DFT results

According to r2SCAN, the (110) surface of Mn2Au (I4/mmm) (ending in Mn2Au over Mn2Au) has a work function of 4.6 eV.

According to r2SCAN with HSE06 band edges, a Pm atom occupying a Ba lattice site (PmBa) in scheelite-type barium molybdate (remark: further charges may be stable) has an emission FWHM at 300 K for hole capture in charge state 0 of 0.70 eV.

According to r2SCAN+U, a (110) slab of Ge2MnO7Sr2 (P-421m) (terminated by a half layer of Mn, with 2 O beneath) has a magnetic moment within the atomic spheres of the uppermost Mn atoms of 4.09 μ_B.

According to r2SCAN, a (110) slab of barium monofluorophosphate (P21/c) (F-terminated, with O and O beneath) has a Δz of surface F (positive away from the slab center) of 0.11 Å.

According to r2SCAN+rVV10, the (10-2) surface of SrSb2 (P21/m) (ending in Sb over SrSb) has a Δz of surface Sb (positive away from the slab center) of 0.20 Å.

At the r2SCAN level, a (010) slab of In2PdYb (Cmcm) (Yb-terminated, with 2 In beneath) shows a work function of 3.2 eV.

According to r2SCAN with HSE06 band edges, antisite S on the Zn sublattice (SZn) in ordered Cd0.25Zn0.75S (P-43m) (at the allowed chemical potentials that minimize its formation energy) has a defect formation energy at the valence band maximum (q = +3) of 1.65 eV, a defect formation energy at the valence band maximum (q = +2) of 1.25 eV, a defect formation energy at the valence band maximum (q = +1) of 1.30 eV, a defect formation energy at the valence band maximum (q = 0) of 2.02 eV, a defect formation energy at the valence band maximum (q = -1) of 4.09 eV and a defect formation energy at the valence band maximum (q = -2) of 6.33 eV.

According to r2SCAN, a small electron polaron in BCl2KO3Zn2 (R32) (remark: no self-trapped carrier was found) has a polaron self-trapping energy of 0.00 eV.

According to r2SCAN, a neutral vacancy on the Zr sublattice (VZr) in D023-Ga3Zr (zirconium-rich environment) has a formation energy of 2.5 eV.

At the r2SCAN+rVV10 with HSE06 band edges level, S vacancy in P2TeS6 (R3) (site 9b at 0 0.68 0.14) (remark: From another starting structure this defect rearranged the whole cell, so a lower form exists, its energies are upper limits, and its levels may be wrong) shows a zero-phonon transition energy for electron capture by the q = -1 defect of 1.01 eV, a lattice reorganization energy λ (e⁻ capture, initial q = -1) of 0.53 eV, an average phonon energy ⟨ħω⟩ for electron trapping at a defect of charge -1 of 32 meV, a lower-bound Huang-Rhys factor for capture of an electron by the defect with charge -1 of 16.4, a classical barrier for electron capture by multiphonon emission at a center of charge -1 of 0.11 eV and a peak emission energy Eem for electron capture at charge -1 (if radiative) of 0.49 eV.

At the r2SCAN+U level, a chemically disordered alloy of Bi2Fe1.5Al2.5O9 (Pbam) shows a formation energy from the elements of -2.3 eV atom⁻¹.

According to r2SCAN, a (111) slab of Heusler DyPd2Sn (terminated by a half layer of Dy, with Pd beneath) has a half the trace of the surface stress tensor (tensile positive) of 2.7 N/m.